Compound & Space group & System & Functional & Remark & Result \\
\hline
amorphous ternary oxide containing indium and zinc in a mole ratio of 1 to 5 & - & Zn atom (bonded to 3 O; to 4 O without the defect; 2.35 Å from the defect) at an O vacancy with one H 2.3 Å away (charge -1; as H on metal; the missing O was bonded to 1 In and 4 Zn; the metals nearest to the vacant site are Zn at 1.5 Å, Zn at 1.7 Å, Zn at 2.0 Å, Zn at 2.4 Å and In at 2.4 Å) & DFT (r2SCAN) & not checked against measurements; a learned potential made the glass; it may ionize in a larger cell; metals trap two of the electrons, and in HSE06 such forms are almost never as stable as charge +1; without the cell's charged background, about 0.2 eV higher per unit of positive charge; with the core hole its sign may differ & initial-state Zn 1s binding-energy shift (relative to its element's mean in the defect-free film) 0.66 eV; initial-state Zn 1s binding-energy shift (relative to the same atom without the defect) 0.62 eV \\
InGaZnO4 & P2/m & Mg on Zn's site next to interstitial F, with its cations ordered, net spin 2 μB at charge +1 and 1 μB at charge 0, in a metastable form at charge 0 & hybrid DFT (HSE06) & the same atoms are lower as another defect; the spin is unsure & transition level above valence band (+1/0) 0.46 eV; transition level below conduction band (+1/0) 2.56 eV \\
Ni$_3$Si (trinickel silicide) & Pm$\bar{3}$m, cubic & V_Ni–S complex, S with 11 Ni and 1 Si neighbors, one Si leaving its site to form the antisite Si_Ni, incl. vacancy formation, μ_S from H$_2$S consumed and H$_2$ released, μ_Ni from pure Ni & RPBE on rescaled r²SCAN geometries & not checked against measurements & solution energy (without zero-point energy) 2.55 eV; solution energy (with zero-point energy from r2SCAN) 2.46 eV \\
amorphous In-Ga-Zn oxide (In:Ga:Zn = 1:4:1) & - & O atom (bonded to 1 In, 1 Ga and 1 Zn; 2.55 Å from the defect) at an O vacancy (charge 0; the missing O was bonded to 1 In, 1 Ga and 1 Zn; nearest metals Ga at 1.5 Å, In at 1.8 Å, Zn at 2.5 Å, Ga at 3.3 Å and Ga at 3.5 Å) & HSE06 on r²SCAN geometries & such values missed their lab check; a learned potential made the glass & quadrupole coupling C_Q of ¹⁷O 4.99 MHz \\